Compound	Symmetry	Method	Energy of formation [eV/atom]
CuTl₃As₂Se₂	P4̄m2, no. 115	DFT-HSE06	-0.13
TiAlC2	P4/mmm	r2SCAN-L	-0.21